[PBE+D3(BJ)] Ga4TeSe2S [P3m1]: direction-averaged hole mass mh (harmonic mean) = 0.262 m₀